reaction CH3NCH* → CH2NCH* + H* on Ru/Si-terminated CsCl-type RuSi(110)
functional: harmonic transition-state theory on optB88-vdW//rev-vdW-DF2
remark: the same calculation in rev-vdW-DF2 missed its lab check on barriers
log10 k_fwd (s⁻¹) at 200 °C: -1.2
log10 k_fwd (s⁻¹) at 300 °C: 1.1
log10 k_fwd (s⁻¹) at 400 °C: 2.6
common logarithm of the rate constant of the back reaction in s⁻¹ per site, at 300 °C and unit coverages: 6.7

cyclo[C(CH3)(O)CHCHCHCH]_ad → CH3C(O)CHCHCHCH_ad on the (0001) surface of Ru
functional: harmonic transition-state theory on r2SCAN+rVV10//rev-vdW-DF2
remark: the same calculation in rev-vdW-DF2 missed its lab check on barriers
log10 k_fwd (s⁻¹) at 200 °C: 7.1
log10 k_fwd (s⁻¹) at 300 °C: 8.1
log10 k_fwd (s⁻¹) at 400 °C: 8.8
decadic logarithm of the backward rate coefficient in s⁻¹ at 300 °C: 0.7